{"compound": "gaseous Sn(O)Me2", "system": "name: dimethyloxotin", "method": "r2SCAN-D4//ωB97X-D3(BJ)", "remark": "not checked against measurements; the ion is at best metastable", "adiabatic ionisation energy [eV]": 8.12}
{"compound": "gas-phase oxidative addition RhCp + HI → RhHCpI", "method": "collision theory for hard spheres 5 Å across", "remark": "not checked against measurements; no saddle was found, and the real rate may be far lower; needs a change of spin, so may be far slower; may be far slower at low pressure", "log10 k (upper bound, k in cm³ molecule⁻¹ s⁻¹, singlet path, high-pressure limit, 100 °C)": -9.6, "log10 k (upper bound, k in cm³ molecule⁻¹ s⁻¹, singlet path, high-pressure limit, 200 °C)": -9.5, "log10 k (upper bound, k in cm³ molecule⁻¹ s⁻¹, singlet path, high-pressure limit, 300 °C)": -9.5, "log10 k (upper bound, k in cm³ molecule⁻¹ s⁻¹, singlet path, high-pressure limit, 400 °C)": -9.5}
{"compound": "diamond cubic Si", "space_group": "Fd-3m", "system": "Mo on Si's site, charge -1, spin 1/2, about D2d symmetry, nucleus: Si with 4 Si at 2.35 to 2.36 Å, 3.87 Å from the atom with the most spin, mean of 4 alike", "method": "r2SCAN on HSE06 geometries", "net unpaired spin inside the atomic Voronoi polyhedron [electrons]": 0.018}
{"compound": "MoHCl₄ + H channel of gas-phase MoH₂Cl₄ dissociation", "method": "CCSD(T)//ωB97X-D3(BJ)", "remark": "not checked against measurements; some of this molecule's thresholds have a large triples correction; the neutral has a lower form", "BDE at 0 K [eV]": 1.58}
{"compound": "Sc-terminated ScSi(010) with one Si atom 2.1 Å below the surface replaced by Al", "system": "axes c < a < b", "method": "rev-vdW-DF2", "remark": "run without spin, though it may be magnetic", "signed vertical distance of Al above the clean slab's top atoms [Å]": -2.06, "off-center displacement of Al [Å]": 0.02, "Al–Si nearest-neighbour distance [Å]": 2.51, "Al–Sc nearest-neighbour distance [Å]": 2.81, "Bader charge on Al [e]": -0.34, "max. host atom displacement [Å]": 0.06}
{"compound": "bixbyite-structure In₂O₃(111) fluorinated to 3.4 F per nm²", "system": "ligand transfer F* + Al(CH3)3 → CH3* + AlF(CH3)2, which hands CH3 to a top In atom (originally bonded to 3 O and 3 F), 1.78 nm² cell", "method": "r2SCAN+rVV10", "remark": "not checked against measurements", "adsorption energy of the reactant in the initial state, negative when bound [eV]": -1.78, "reaction energy ΔE = E(separated products) − E(separated reactants) [eV]": -0.09, "E(adsorbed products) − E(separated reactants) [eV]": -2.64, "desorption energy of the gaseous reaction product [eV]": 2.55}
{"compound": "SiO₂ on the polar planes of SiC (4H polytype, model 4)", "system": "O atom (bonded to 2 Si at 1.63 to 1.64 Å with an angle of 134°; 5.4 Å into the amorphous SiO2 from the interface at the C face (000-1) of 4H-SiC) in a stack", "method": "HSE06 ΔSCF", "remark": "atoms' shifts narrowly missed their lab check; one small model of the interface", "oxygen 1s binding energy minus its average over the interior of the amorphous SiO₂ layer [eV]": 0.07}
{"compound": "Te on P's site in free-standing monolayer phosphorene", "method": "HSE06", "remark": "a charge is only barely stable", "lowest-energy charge state for a mid-gap Fermi level [e]": 0.00, "most positive stable charge state [e]": 1, "q_min (stable charge states) [e]": -1}
{"compound": "solid Ru(C10H14)(C10H8) (C10H14 has SMILES CC1=CCC2C=CCC1C2, C10H8 has SMILES c1ccc2ccccc2c1)", "system": "molecular crystal, space group P21/c, 4 formula units per primitive cell", "method": "PBE0-D4//rev-vdW-DF2", "remark": "the same calculation in rev-vdW-DF2 missed its lab check on differences between like compounds", "ΔE_sub (static, no vibrations) [kJ mol⁻¹]": 114.2, "ΔH_sub(298 K) estimated as ΔE_static − 2RT [kJ mol⁻¹]": 109.3, "van der Waals (D4) contribution to the static-lattice sublimation energy [kJ mol⁻¹]": 129.4}
{"compound": "tetragonal P42/nmc HfO₂ with Al substituting 6.25% of the cation sites and F substituting 3.12% of the anion sites", "system": "stress-free, one quasi-random Hf30Al2O62F2 cell", "method": "r2SCAN+rVV10", "effective coordination number (ECN) of F": 1.8, "mean bond length around F [Å]": 2.051}
{"compound": "a Si dangling bond (backed by three Si) near the interface of HfO2/SiO2 on Si(001)", "system": "0.6 Å into the Si from interface 4, the lower (001) face of Si against SiO2, total charge 0, reaction: Si-H + H2O → Si-OH + H2", "method": "r2SCAN+rVV10", "remark": "one path at one site in one model; an end point may not be fully relaxed; not checked against measurements", "energy at the top of the reaction barrier, taking the isolated uncharged passivated site plus H₂O in vacuum as zero [eV]": 1.54}
{"compound": "C", "space_group": "Fd3̄m, No. 227", "system": "migration of the Sb interstitial, path: the lowest for long-range travel, charge 0", "method": "HSE06", "remark": "a rival form or path lies close; the same calculation in r2SCAN missed its lab check", "ΔP_min, lowest principal value of the transition-state elastic dipole tensor less the orientational average of the ground-state one (P > 0 for expansion) [eV]": -41.9, "intermediate principal component of the activation elastic dipole, saddle point minus orientation-averaged ground state (positive if it expands the crystal) [eV]": -2.4, "highest principal value of the activation elastic dipole tensor (saddle point minus orientation-averaged ground state, positive for expansion) [eV]": 53.8}
{"compound": "HCOOH(ads) → COOH(ads) + H(ads) on the Mo(110) surface", "method": "r2SCAN+rVV10//rev-vdW-DF2", "remark": "the same calculation in rev-vdW-DF2 missed its lab check", "Ea from the adsorbed reactant [eV]": 0.41, "ETS − E(gas-phase reactant) [eV]": -1.53}
{"compound": "bare TiN(100)", "method": "PBEsol on r2SCAN+rVV10 geometries", "work function Φ [eV]": 2.91}
{"compound": "wurtzite AlN alloyed with Gd at 33.3% of the cation sites", "system": "(0001) film at -3% biaxial strain, one quasi-random Al32Gd16N48 cell, uniform polarization reversal through the layered hexagonal structure", "method": "LDA", "remark": "not checked against measurements", "polarization switching barrier [meV per formula unit]": 477.4, "energy difference between the reversed and initial states at fixed dopant positions [meV per formula unit]": 6.5}
{"compound": "one Ne atom on free-standing pristine monolayer 1T-PtSe2", "method": "r2SCAN+rVV10", "remark": "r2SCAN+rVV10 missed its lab check on the few such cases measured; bonds of the sheet break open; may not be converged", "ETS − E_sheet − E_gas for permeation [eV]": 5.59, "permeation barrier from the physisorbed state [eV]": 5.64}
{"compound": "InGaZnO₄ in the amorphous phase", "system": "In atom (bonded to 5 O; 3.92 Å from the defect) at interstitial H (charge -1; as a hydroxyl; nearest metals Ga at 2.5 Å, Ga at 2.7 Å, In at 2.7 Å, Zn at 2.7 Å and Ga at 2.8 Å)", "method": "HSE06 on r2SCAN geometries", "remark": "such values missed their lab check, which had only other elements; a learned potential made the glass; it may ionize in a larger cell; metals trap two of the electrons, and in HSE06 such forms are almost never as stable as charge +1; includes a lasting rearrangement of the glass; the sign means little, as η is near 1", "¹¹⁵In quadrupole coupling C_Q (eQV_zz/h) [MHz]": -60}
{"compound": "clean RuAl(110) surface", "system": "C atom (in C5H16NSi2; bonded to 3 H and Si; one of 5 alike) of reacted SiMe3(NHSiMe3) (split into C5H16NSi2 (on Ru) and CH3 (on Ru)), coverage 1.00 per nm²", "method": "r2SCAN ΔSCF on r2SCAN+rVV10 geometries", "remark": "not checked against measurements; other products may be lower", "core-level C 1s binding-energy shift (relative to C bonded to 3 H and Si in gaseous SiMe3(NHSiMe3), after adding the adsorbate-free surface's work function) [eV]": -0.64, "initial-state part of the C 1s shift (relative to C bonded to 3 H and Si in gaseous SiMe3(NHSiMe3), after adding the adsorbate-free surface's work function) [eV]": 1.22, "final-state (screening) part of the C 1s shift (relative to C bonded to 3 H and Si in gaseous SiMe3(NHSiMe3), after adding the adsorbate-free surface's work function) [eV]": -1.86}
{"compound": "LaMgGa", "space_group": "P6̄2m, No. 189", "system": "r2SCAN structure", "method": "r2SCAN + Boltzmann transport with a constant mean free path", "remark": "not checked against measurements", "[ρ(B) − ρ(0)]/ρ(0) (orbital, B ⊥ J, mean of three axes, Bλ = 100 T nm) [%]": 3.4, "[ρ(B) − ρ(0)]/ρ(0) (orbital, B ⊥ J, mean of three axes, Bλ = 1000 T nm) [%]": 120, "orbital magnetoresistance with field parallel to current (average of three axes, B times mean free path = 100 T nm) [%]": 0.98, "orbital magnetoresistance with field parallel to current (average of three axes, B times mean free path = 1000 T nm) [%]": 14}
{"compound": "Cu(hfac)(cod) adsorbed on Cu(111)", "system": "cod: 1,5-cyclooctadiene, hfac: hexafluoroacetylacetonate", "method": "optB88-vdW//rev-vdW-DF2", "remark": "the same calculation in rev-vdW-DF2 missed its lab check on binding energies; some starts fell apart, so it may be short-lived", "adsorption free energy in the harmonic approximation at 200 °C and 10 Pa [eV]": 0.05, "adsorption free energy in the harmonic approximation at 300 °C and 10 Pa [eV]": 0.33, "adsorption free energy in the harmonic approximation at 400 °C and 10 Pa [eV]": 0.61}
{"compound": "clean Ru(0001) surface", "system": "HfI4 adsorbed on a full inhibitor layer of bis(dimethylamino)dimethylsilane (bound by SiMe2(NMe2)2 → SiC6H17N2* + ½ H2; 1.9 per nm²), 1.57 nm² cell", "method": "rev-vdW-DF2//r2SCAN+rVV10", "remark": "not checked against measurements; it binds more strongly between the inhibitors", "energy of molecular adsorption, with negative values meaning bound [eV]": -0.44}
{"compound": "reaction SiN* → N* + Si* on Si-terminated MnP-type RhSi(011) (axes b < a < c)", "method": "harmonic transition-state theory on r2SCAN+rVV10//rev-vdW-DF2", "remark": "the same calculation in rev-vdW-DF2 missed its lab check on barriers", "lg(k_fwd/s⁻¹) at 200 °C": -2.6, "lg(k_fwd/s⁻¹) at 300 °C": 0.1, "lg(k_fwd/s⁻¹) at 400 °C": 2.1, "log₁₀(k_−1/s⁻¹), reverse step, per site with θ = 1 for each reacting adsorbate, T = 300 °C": 7.9}
{"compound": "gas-phase reaction Rh(iPr-amd)(CO)2 + NH3 → Rh(NH2)(CO)2 + HiPr-amd", "system": "iPr-amd: N,N'-diisopropylacetamidinato", "method": "transition-state theory on PBE0-D3(BJ)", "remark": "not checked against measurements; the saddle lies below the separated products; the barrier from the reactants' complex may be much higher", "common logarithm of the pseudo-unimolecular rate constant in s⁻¹ at 200 °C with the co-reactant at 100 Pa": -5.7, "common logarithm of the pseudo-unimolecular rate constant in s⁻¹ at 300 °C with the co-reactant at 100 Pa": -3.0, "common logarithm of the pseudo-unimolecular rate constant in s⁻¹ at 400 °C with the co-reactant at 100 Pa": -1.1}
{"compound": "methylated amorphous SiO₂ with 2.8 Si-CH₃/nm² and 1.4 OH/nm² (model of SiOCH)", "system": "pinacolborane adsorbed, 1.45 nm² cell", "method": "transition-state theory on optB88-vdW//r2SCAN+rVV10", "remark": "not checked against measurements; one patch of a glass that a learned potential made; the slab may have a lower form", "Arrhenius activation energy for molecular desorption (250 °C) [eV]": 0.85, "log10 of the first-order rate constant for molecular desorption in s⁻¹ at 150 °C": 7.2, "log10 of the first-order rate constant for molecular desorption in s⁻¹ at 250 °C": 9.1, "log10 of the first-order rate constant for molecular desorption in s⁻¹ at 350 °C": 10.4, "log10 of the first-order rate constant for molecular desorption in s⁻¹ at 450 °C": 11.4}